{"formula": "RbBiO₂", "sg": "C2/c, no. 15", "xc": "DFT-LDA", "volume [A^3/atom]": 19.8}